transition-state theory on optB88-vdW//r2SCAN+rVV10 (no better than guessing on published processes) gives the initial uptake of MoF6 with no inhibitor on bare C54-TiSi2(001) versus amorphous Si3N4 with 4.3 NH2 and 4.3 NH per nm² (precursor partial pressure 10 Pa) (remark: r2SCAN+rVV10 missed its lab check on sticking probabilities; first steps on ideal surfaces, not a film's selectivity; one patch of a glass that a learned potential made; the limits are for a further step that takes 1 s or no time; the slab has a lower form; this approach missed its lab check on selectivity; uptake on TiSi2(001) may be too high) a lower-bound log₁₀ uptake-rate ratio, TiSi2(001)/Si3N4, at 550 °C of 1.4 and an upper bound of the log10 uptake-rate ratio of TiSi2(001) to Si3N4 at 550 °C of 2.4.